Simulation summary

TaGa3 (I4/mmm) (-1% biaxial strain in the (001) plane) was studied in PET-OMAD-S (machine-learned potential) (remark: without LO-TO splitting), where its highest phonon wavenumber at q = 0 (without LO–TO splitting) equals 231 1/cm.

Within PET-MAD-S 1.6 (machine-learned potential), SnSi3Ge4 (P-4m2) (+0.8% uniaxial strain along [001]) (remark: without LO-TO splitting) is found to have a highest phonon wavenumber at q = 0 (without LO–TO splitting) of 397 1/cm.

TlInP2 (R3m) was studied in LDA (remark: without LO-TO splitting), where its highest phonon wavenumber at q = 0 (without LO–TO splitting) equals 322 1/cm.

Within PET-OMat-S (machine-learned potential), MoAl2 (P4/mmm) (-0.75% biaxial strain in the (001) plane) (remark: without LO-TO splitting) is found to have a highest phonon wavenumber at q = 0 (without LO–TO splitting) of 388 1/cm.